## NaFe3(CO3)4 (R32)
r2SCAN+U results
plasma frequency: 0.38 eV
rms band velocity at the Fermi level: 0.36 ×10⁵ m/s
product of electrical resistivity ρ and carrier mean free path λ: 132 ×10⁻¹⁶ Ω m²
smallest principal plasma frequency: 0.23 eV
maximum Drude plasma frequency: 0.57 eV
best-axis ρλ: 61.3 ×10⁻¹⁶ Ω m²

## C28H38Cl2Cu2N2P2PtS2 (P-1)
r2SCAN+rVV10 results
average Bader volume per S atom: 26.0 Å^3
average Bader volume per Cl atom: 31.3 Å^3

## C18H15ClN2O2 (P-1)
HSE06 results
computed energy gap: 4.1 eV

## Ho2O2Se (P-3m1)
GW (G0W0@r2SCAN) results
remark: 4f levels left out
computed Eg^dir: 3.90 eV
QP renormalization factor Z_VBM: 0.81
spectral weight of the quasiparticle peak at the CBM: 0.84

## Ca3BiBr3 (Pm-3m)
r2SCAN shifted to the HSE06 gap+SOC results
static refractive index n(0): 2.20
ion-clamped dielectric constant: 4.85
real part of the complex refractive index at 589 nm: 2.53
photon energy at which the direct absorption coefficient reaches 1 μm⁻¹: 1.92 eV
computed absorption onset relative to the band gap: 0.01 eV
photon energy at which the direct absorption coefficient reaches 10 μm⁻¹: 2.61 eV

## ThNi2Ge2 (I4/mmm)
r2SCAN results
mean imaginary dielectric constant ε₂ due to interband transitions at wavelengths of 800 to 2500 nm: 17

## La2PtAl3 (R-3m)
r2SCAN results
elastic stiffness constant C11: 147 GPa
elastic stiffness constant C12: 52.8 GPa
elastic stiffness constant C13: 62.3 GPa
elastic stiffness constant C33: 145 GPa
elastic stiffness constant C44: 46.1 GPa
elastic stiffness constant C14: -9.7 GPa

## Fe14GaGe (Cmmm)
r2SCAN results
Fe–Fe nearest-neighbor distance: 2.46 angstrom
nearest-neighbour Fe–Ga distance: 2.50 angstrom
nearest-neighbour Fe–Ge distance: 2.50 angstrom